Compound & Space group & System & Theory & Remark & Result \\
\hline
Ca$_2$GaAl$_2$ & C2/m, No. 12 & $\mathrm{Zn_{Ga}}$, 1/6 substitution & r²SCAN+rVV10 & - & ΔE$_{sub}$ 0.56 eV \\
Ba$_2$MoO$_4$(001) surface & I4/mmm, No. 139 & film thickness 13.5 Å & DFT-r2SCAN & - & computed E$_{gap}$ 0.00 eV \\
Ag$_2$Cu$_3$NiSn$_2$ & Pm, No. 6 & neutral $\mathrm{v_{Ni}}$, 32-atom supercell, elemental reference states & PET-OMat-S (machine-learned potential) & - & ΔE$_f$ 0.36 eV \\
NaPd3Si2 & Imm2 & neutral Si vacancy (site 1 of 2), 36-atom cell, from the pure elements & SevenNet-l3i5 (machine-learned potential) & - & ΔE$_f$ 1.62 eV \\
rhombohedral Ba$_{2}$LaO$_{6}$Ru & R$\bar{3}$ & Ta atom occupying a Ba lattice site (TaBa), 1 out of 6 & DFT-HSE06 & - & total spin magnetic moment of the cell 6 μB; maximum local spin moment 1.159 μB \\
SrLaAu$_3$(110) surface & Cmcm, No. 63 & film thickness 7.9 Å & r²SCAN+SOC & - & average DOS within approximately ±0.2 eV of the Fermi level 0.562 states/eV per atom \\
Zr$_5$MnSb$_2$(101) surface & I4/mcm, No. 140 & film thickness 12.2 Å & DFT-r2SCAN & - & average DOS within approximately ±0.2 eV of the Fermi level 0.811 states/eV per atom; spin polarization P close to the Fermi level 17.15 %; maximum local spin moment 2.723 μB \\
W$_4$MoC$_5$ & P$\bar{6}$m2, No. 187 & $\mathrm{O_{C}}$ (site 1 of 3), doped with 20% oxygen & PBEsol+DMFT & - & largest paramagnetic-state d-shell local moment at long times 0.051 μB; maximum short-time (τ = 0) d-shell moment 1.704 μB \\
Hf$_2$TaSSe$_5$ & P3m1, No. 156 & neutral $\mathrm{v_{Se}}$ (site 5 of 5), 36-atom supercell, elemental reference states & SevenNet-0 (machine-learned potential) & doubtful: it includes the strain energy of another functional's geometry & ΔE$_f$ 2.78 eV \\
Ti$_3$Fe & Pm$\bar{3}$n, No. 223 & - & EAM (force field) & - & volume 16.3 Å³/atom \\
CaMg$_3$Al$_8$ & P3m1, No. 156 & neutral $\mathrm{v_{Al}}$ (site 3 of 4), 36-site supercell & DFT-PBEsol & - & average DOS within approximately ±0.4 eV of the Fermi level 0.444 states/eV per atom \\
HfTaNbC$_3$ & P4mm, No. 99 & $\mathrm{Ti_{Ta}}$ (site 2 of 2), 1/8 substitution & SCAN+rVV10 & doubtful: it includes the strain energy of another functional's geometry & ΔE$_{sub}$ -1.03 eV \\
In2SnS & I-42d & Ge substituting for Sn, 1 in 8 & PET-OMAD-S+D3(BJ) (machine-learned potential) & - & ΔE$_{sub}$ 0.00 eV \\
MgPdF$_4$(010) surface & Cmmm, No. 65 & film thickness 13.3 Å & MS0 & - & work function Φ 5.98 eV \\
Pd$_2$AgCu$_5$ & I4/mmm, No. 139 & - & DFT-r2SCAN & - & unit-cell parameter a 5.433 Å; cell length c 7.111 Å \\
ZrSn2S2Se4 & P3m1 & Pb substituting for Sn (next to 3 S and 3 Se), 1 in 8 & PET-OMat-S+D3(BJ) (machine-learned potential) & - & ΔE$_{sub}$ 1.16 eV \\
Ti2Nb3N5 & C2/m & (001) surface, 19.4 Å film & DFT-HSE06 & - & work function Φ 3.13 eV \\
hexagonal WC & P-6m2 & - & r²SCAN+D3(BJ) & - & average DOS within approximately ±0.4 eV of the Fermi level 0.145 states/eV per atom \\
BaAgSi & P63/mmc & (11-20) surface, 4.4 Å film & DFT-PBEsol & - & work function Φ 3.05 eV \\
BaCoS2O8 & C2/m & neutral He interstitial, 36-atom cell & vdW-DF2 & doubtful & computed widest DOS gap near the Fermi level E$_F$ 0.943 eV \\
RuFeRhGa(110) surface & F$\bar{4}$3m, No. 216 & film thickness 4.2 Å & DFT-r2SCAN & - & average DOS within approximately ±0.2 eV of the Fermi level 0.662 states/eV per atom; spin polarization P close to the Fermi level -32.28 %; maximum local spin moment 3.335 μB \\
MgPdGa & I4mm & (100) surface, 4.9 Å film & DFT-PBEsol & doubtful & average DOS within approximately ±0.2 eV of the Fermi level 0.480 states/eV per atom \\
Sc$_7$Co$_2$S$_2$ & Imm2, No. 44 & - & PET-OMat-S (machine-learned potential) & - & K$_0$ 82 GPa \\
Rb$_2$CdNiF$_6$ & Fm$\bar{3}$m, No. 225 & $\mathrm{Fe_{Ni}}$, 1/4 substitution & DFT (LDA) & not the ground state; doubtful: the run may have ended in a false, metastable or unconverged electronic or spin state & computed widest DOS gap near the Fermi level E$_F$ 0.612 eV; computed energy gap between occupied and unoccupied states 0.000 eV \\